Relaxed structures from a DFT study of CO2 adsorbed on Si(100)-(2×1), with one NH2 and one H on each dimer, and every NH2 on the same side of the row

They can include metastable forms and reference structures, such as a clean host or a free molecule. Learned potentials proposed many of the starting structures, and made any amorphous part.

A slab (CH28N4O2Si56), relaxed in r2SCAN+rVV10 with the first 32 atoms held:
91
Lattice="10.8715 0 0 0 10.8715 0 0 0 28" pbc="T T F"
H 0.806 0.806 5.006
H 6.239 0.804 5
H 1.912 1.912 5.006
H 7.35 1.914 5
H 3.524 3.524 5.006
H 8.957 3.522 5
H 4.63 4.63 5.006
H 10.068 4.632 5
H 0.804 6.239 5
H 6.242 6.242 5.006
H 7.348 7.348 5.006
H 1.914 7.35 5
H 3.522 8.957 5
H 8.959 8.959 5.006
H 4.632 10.068 5
H 10.066 10.066 5.006
Si 0 0 5.928
Si 5.436 0 5.928
Si 2.718 2.718 5.928
Si 8.154 2.718 5.928
Si 0 5.436 5.928
Si 5.436 5.436 5.928
Si 2.718 8.154 5.928
Si 8.154 8.154 5.928
Si 4.077 1.359 7.287
Si 9.513 1.359 7.287
Si 1.359 4.077 7.287
Si 6.795 4.077 7.287
Si 4.077 6.795 7.287
Si 9.513 6.795 7.287
Si 1.359 9.513 7.287
Si 6.795 9.513 7.287
Si 8.131 0.024 8.644
Si 5.46 2.697 8.644
Si 10.848 2.741 8.643
Si 8.172 5.414 8.644
Si 2.696 5.46 8.644
Si 0.025 8.133 8.643
Si 5.412 8.177 8.645
Si 2.741 10.846 8.642
Si 1.357 1.355 9.915
Si 4.082 4.082 9.921
Si 6.791 6.794 9.924
Si 9.515 9.515 9.919
Si 6.794 1.36 10.082
Si 9.508 4.077 10.08
Si 1.363 6.799 10.083
Si 4.075 9.51 10.084
Si 0.002 0 11.241
Si 2.727 2.707 11.222
Si 8.161 8.15 11.232
Si 5.434 5.44 11.253
Si 8.158 2.713 11.484
Si 0.004 5.433 11.47
Si 2.726 8.147 11.493
Si 5.442 10.864 11.478
Si 9.602 1.296 12.736
Si 4.008 1.426 12.72
Si 1.449 4.005 12.695
Si 6.726 4.147 12.731
Si 9.447 6.865 12.72
Si 6.888 9.445 12.718
Si 1.288 9.584 12.729
Si 4.168 6.734 12.761
Si 2.21 0.512 13.939
Si 4.919 3.226 13.933
Si 7.658 5.94 13.942
Si 10.36 8.661 13.938
Si 0.527 2.245 13.962
Si 3.208 4.944 13.964
Si 5.979 7.676 13.985
Si 8.668 10.389 13.97
H 2.59 0.14 15.34
H 5.302 2.826 15.326
H 8.058 5.562 15.334
H 10.738 8.28 15.337
N 8.337 0.001 15.61
N 0.247 2.78 15.601
N 2.778 5.379 15.601
N 5.734 8.195 15.628
H 7.883 0.897 15.73
H 10.507 3.582 15.703
H 2.426 6.319 15.731
H 5.145 9.005 15.771
H 2.157 4.723 16.062
H 7.865 10.183 16.184
H 10.827 2.067 16.259
H 5.505 7.478 16.304
O 5.588 5.334 17.102
C 4.812 4.55 17.469
O 4.079 3.751 17.881

A slab (CH28N4O2Si56), relaxed in r2SCAN+rVV10 with the first 32 atoms held:
91
Lattice="10.8715 0 0 0 10.8715 0 0 0 28" pbc="T T F"
H 0.806 0.806 5.006
H 6.239 0.804 5
H 1.912 1.912 5.006
H 7.35 1.914 5
H 3.524 3.524 5.006
H 8.957 3.522 5
H 4.63 4.63 5.006
H 10.068 4.632 5
H 0.804 6.239 5
H 6.242 6.242 5.006
H 7.348 7.348 5.006
H 1.914 7.35 5
H 3.522 8.957 5
H 8.959 8.959 5.006
H 4.632 10.068 5
H 10.066 10.066 5.006
Si 0 0 5.928
Si 5.436 0 5.928
Si 2.718 2.718 5.928
Si 8.154 2.718 5.928
Si 0 5.436 5.928
Si 5.436 5.436 5.928
Si 2.718 8.154 5.928
Si 8.154 8.154 5.928
Si 4.077 1.359 7.287
Si 9.513 1.359 7.287
Si 1.359 4.077 7.287
Si 6.795 4.077 7.287
Si 4.077 6.795 7.287
Si 9.513 6.795 7.287
Si 1.359 9.513 7.287
Si 6.795 9.513 7.287
Si 8.131 0.024 8.644
Si 5.46 2.697 8.643
Si 10.848 2.741 8.643
Si 8.172 5.414 8.644
Si 2.696 5.46 8.644
Si 0.025 8.133 8.643
Si 5.412 8.176 8.645
Si 2.741 10.845 8.642
Si 1.357 1.354 9.914
Si 4.082 4.082 9.92
Si 6.791 6.794 9.924
Si 9.515 9.514 9.919
Si 6.794 1.36 10.082
Si 9.509 4.077 10.079
Si 1.363 6.799 10.083
Si 4.075 9.51 10.084
Si 0.002 0 11.241
Si 2.727 2.706 11.221
Si 8.16 8.149 11.232
Si 5.434 5.439 11.253
Si 8.158 2.713 11.484
Si 0.004 5.433 11.47
Si 2.726 8.147 11.493
Si 5.442 10.863 11.478
Si 9.602 1.296 12.736
Si 4.008 1.426 12.719
Si 1.45 4.004 12.694
Si 6.726 4.147 12.73
Si 9.447 6.864 12.72
Si 6.888 9.444 12.719
Si 1.287 9.584 12.729
Si 4.168 6.733 12.761
Si 2.21 0.512 13.939
Si 4.92 3.225 13.931
Si 7.658 5.939 13.942
Si 10.359 8.661 13.939
Si 0.528 2.245 13.962
Si 3.209 4.942 13.964
Si 5.979 7.675 13.986
Si 8.667 10.388 13.97
H 2.59 0.139 15.34
H 5.305 2.823 15.324
H 8.058 5.56 15.334
H 10.738 8.279 15.337
N 8.336 0 15.61
N 0.248 2.782 15.601
N 2.776 5.375 15.601
N 5.733 8.194 15.629
H 7.884 0.897 15.73
H 10.507 3.582 15.702
H 2.426 6.315 15.733
H 5.144 9.004 15.772
H 2.153 4.718 16.059
H 7.863 10.182 16.183
H 10.831 2.069 16.26
H 5.503 7.477 16.305
O 5.586 5.319 17.101
C 4.813 4.528 17.461
O 4.083 3.723 17.864

A slab (CH28N4O2Si56), relaxed in r2SCAN+rVV10 with the first 32 atoms held:
91
Lattice="10.8715 0 0 0 10.8715 0 0 0 28" pbc="T T F"
H 0.806 0.806 5.006
H 6.239 0.804 5
H 1.912 1.912 5.006
H 7.35 1.914 5
H 3.524 3.524 5.006
H 8.957 3.522 5
H 4.63 4.63 5.006
H 10.068 4.632 5
H 0.804 6.239 5
H 6.242 6.242 5.006
H 7.348 7.348 5.006
H 1.914 7.35 5
H 3.522 8.957 5
H 8.959 8.959 5.006
H 4.632 10.068 5
H 10.066 10.066 5.006
Si 0 0 5.928
Si 5.436 0 5.928
Si 2.718 2.718 5.928
Si 8.154 2.718 5.928
Si 0 5.436 5.928
Si 5.436 5.436 5.928
Si 2.718 8.154 5.928
Si 8.154 8.154 5.928
Si 4.077 1.359 7.287
Si 9.513 1.359 7.287
Si 1.359 4.077 7.287
Si 6.795 4.077 7.287
Si 4.077 6.795 7.287
Si 9.513 6.795 7.287
Si 1.359 9.513 7.287
Si 6.795 9.513 7.287
Si 8.134 0.021 8.642
Si 5.458 2.695 8.645
Si 10.861 2.738 8.643
Si 8.165 5.422 8.644
Si 2.691 5.462 8.644
Si 0.022 8.131 8.646
Si 5.418 8.163 8.643
Si 2.737 10.859 8.641
Si 1.375 1.373 9.943
Si 4.075 4.081 9.918
Si 9.511 9.511 9.923
Si 6.781 6.783 9.952
Si 6.797 1.356 10.077
Si 9.52 4.088 10.052
Si 1.358 6.795 10.088
Si 4.069 9.503 10.051
Si 0.01 10.868 11.237
Si 2.744 2.741 11.272
Si 5.408 5.415 11.278
Si 8.151 8.155 11.251
Si 8.183 2.725 11.444
Si 5.437 10.834 11.444
Si 10.86 5.432 11.475
Si 2.725 8.161 11.47
Si 9.594 1.295 12.707
Si 4.012 1.377 12.695
Si 1.405 3.997 12.733
Si 6.766 4.144 12.708
Si 4.164 6.765 12.741
Si 9.442 6.871 12.736
Si 6.876 9.456 12.738
Si 1.289 9.58 12.727
Si 2.208 0.504 13.935
Si 10.349 8.682 13.937
Si 0.479 2.216 13.977
Si 5.444 2.699 14
Si 2.769 5.392 14.038
Si 7.655 5.939 13.954
Si 5.972 7.674 13.992
Si 8.674 10.405 13.965
H 6.362 1.767 14.714
N 1.685 6.438 14.853
O 3.612 4.546 15.23
H 2.599 0.126 15.331
H 0.856 6.07 15.3
H 8.024 5.559 15.353
H 2.023 7.249 15.351
H 10.649 8.385 15.37
N 10.791 2.688 15.547
C 4.514 3.563 15.451
N 8.454 0.019 15.626
N 5.7 8.155 15.637
H 7.782 0.758 15.798
H 5.218 9.024 15.818
H 10.188 2.018 16.012
H 0.596 3.055 16.204
H 5.435 7.456 16.317
H 8.285 10.141 16.286
O 4.743 3.216 16.583

A slab (CH28N4O2Si56), relaxed in r2SCAN+rVV10 with the first 32 atoms held:
91
Lattice="10.8715 0 0 0 10.8715 0 0 0 28" pbc="T T F"
H 0.806 0.806 5.006
H 6.239 0.804 5
H 1.912 1.912 5.006
H 7.35 1.914 5
H 3.524 3.524 5.006
H 8.957 3.522 5
H 4.63 4.63 5.006
H 10.068 4.632 5
H 0.804 6.239 5
H 6.242 6.242 5.006
H 7.348 7.348 5.006
H 1.914 7.35 5
H 3.522 8.957 5
H 8.959 8.959 5.006
H 4.632 10.068 5
H 10.066 10.066 5.006
Si 0 0 5.928
Si 5.436 0 5.928
Si 2.718 2.718 5.928
Si 8.154 2.718 5.928
Si 0 5.436 5.928
Si 5.436 5.436 5.928
Si 2.718 8.154 5.928
Si 8.154 8.154 5.928
Si 4.077 1.359 7.287
Si 9.513 1.359 7.287
Si 1.359 4.077 7.287
Si 6.795 4.077 7.287
Si 4.077 6.795 7.287
Si 9.513 6.795 7.287
Si 1.359 9.513 7.287
Si 6.795 9.513 7.287
Si 2.731 0 8.634
Si 8.134 0.022 8.64
Si 5.46 2.696 8.646
Si 10.86 2.739 8.648
Si 2.692 5.459 8.645
Si 0.02 8.131 8.644
Si 5.424 8.151 8.641
Si 8.166 5.419 8.651
Si 4.076 4.079 9.924
Si 9.509 9.511 9.922
Si 1.377 1.381 9.954
Si 6.776 6.767 9.969
Si 4.073 9.512 10.014
Si 6.806 1.361 10.077
Si 9.521 4.087 10.066
Si 1.351 6.79 10.081
Si 10.87 0.007 11.236
Si 8.157 8.144 11.249
Si 2.758 2.74 11.29
Si 5.392 5.403 11.309
Si 2.713 8.195 11.418
Si 5.451 10.815 11.414
Si 8.178 2.732 11.465
Si -0.001 5.422 11.491
Si 4.028 1.326 12.674
Si 9.607 1.311 12.726
Si 4.136 6.834 12.696
Si 9.435 6.856 12.743
Si 6.888 9.459 12.726
Si 1.28 9.578 12.705
Si 1.435 4.006 12.767
Si 6.743 4.117 12.759
Si 2.223 0.472 13.927
Si 10.35 8.673 13.926
Si 0.519 2.203 13.997
Si 5.441 2.617 14.026
Si 2.774 5.489 14.021
Si 7.63 5.945 13.962
Si 5.954 7.692 13.971
Si 8.684 10.403 13.959
H 6.277 1.692 14.845
N 1.685 6.418 14.949
O 3.938 4.72 14.977
C 4.168 3.408 15.232
H 2.609 0.058 15.31
H 7.997 5.599 15.37
H 0.872 6.005 15.381
H 1.962 7.266 15.419
H 10.658 8.393 15.362
N 0.017 2.647 15.597
N 5.667 8.174 15.616
N 8.459 10.86 15.628
H 7.806 0.743 15.802
H 5.178 9.044 15.779
H 10.271 1.981 16.048
O 3.549 2.803 16.072
H 0.766 2.896 16.233
H 5.351 7.471 16.271
H 8.247 10.1 16.263

A slab (H28N4Si56), relaxed in r2SCAN+rVV10 with the first 32 atoms held:
88
Lattice="10.8715 0 0 0 10.8715 0 0 0 28" pbc="T T F"
H 0.806 0.806 5.006
H 6.239 0.804 5
H 1.912 1.912 5.006
H 7.35 1.914 5
H 3.524 3.524 5.006
H 8.957 3.522 5
H 4.63 4.63 5.006
H 10.068 4.632 5
H 0.804 6.239 5
H 6.242 6.242 5.006
H 7.348 7.348 5.006
H 1.914 7.35 5
H 3.522 8.957 5
H 8.959 8.959 5.006
H 4.632 10.068 5
H 10.066 10.066 5.006
Si 0 0 5.928
Si 5.436 0 5.928
Si 2.718 2.718 5.928
Si 8.154 2.718 5.928
Si 0 5.436 5.928
Si 5.436 5.436 5.928
Si 2.718 8.154 5.928
Si 8.154 8.154 5.928
Si 4.077 1.359 7.287
Si 9.513 1.359 7.287
Si 1.359 4.077 7.287
Si 6.795 4.077 7.287
Si 4.077 6.795 7.287
Si 9.513 6.795 7.287
Si 1.359 9.513 7.287
Si 6.795 9.513 7.287
Si 8.131 0.024 8.643
Si 5.457 2.699 8.644
Si 10.848 2.742 8.644
Si 8.173 5.415 8.644
Si 2.695 5.459 8.644
Si 0.025 8.132 8.643
Si 5.412 8.177 8.645
Si 2.741 10.847 8.642
Si 1.36 1.357 9.916
Si 4.079 4.082 9.923
Si 6.791 6.794 9.925
Si 9.515 9.514 9.917
Si 6.794 1.362 10.079
Si 9.51 4.08 10.081
Si 1.362 6.798 10.082
Si 4.074 9.509 10.084
Si 2.726 2.709 11.231
Si 8.161 8.15 11.233
Si 0.008 10.866 11.236
Si 5.431 5.442 11.253
Si 8.154 2.717 11.48
Si 0.003 5.437 11.477
Si 2.727 8.142 11.49
Si 5.442 10.866 11.473
Si 9.595 1.288 12.717
Si 4.007 1.42 12.721
Si 1.433 3.995 12.708
Si 6.725 4.15 12.731
Si 9.445 6.868 12.728
Si 6.885 9.447 12.715
Si 1.293 9.581 12.725
Si 4.153 6.722 12.763
Si 2.202 0.515 13.929
Si 4.928 3.217 13.935
Si 7.652 5.943 13.944
Si 10.361 8.668 13.94
Si 0.486 2.239 13.96
Si 3.203 4.906 13.968
Si 5.97 7.673 13.967
Si 8.665 10.392 13.964
H 2.585 0.137 15.328
H 5.3 2.845 15.34
H 8.017 5.578 15.349
H 10.738 8.289 15.34
N 10.841 2.782 15.521
N 8.343 0.043 15.598
N 2.668 5.14 15.618
N 5.73 8.201 15.617
H 7.841 0.918 15.683
H 1.932 5.821 15.762
H 5.095 8.978 15.755
H 10.368 2.11 16.111
H 0.642 3.321 16.053
H 7.899 10.226 16.194
H 3.38 5.27 16.324
H 5.543 7.492 16.312
